DFT results

Compound	Space group	Method	Computed band gap E_g [eV]
TlNaS	#156	N12-SX	2.29
CdGe₂Br₆	#12	HSE06 hybrid DFT	3.29
HfNBr	#129	DD-PBE0	3.55
MoReS₄	#38	TASK	0.00